{"compound": "NiCp2 adsorbed on TiN(111), with a full layer of NH in the places of the next N", "system": "coverage 1.08 per nm², intact", "method": "r2SCAN+rVV10", "remark": "an idealized termination", "shortest nonbonded distance from adsorbate C to surface H [Å]": 2.52}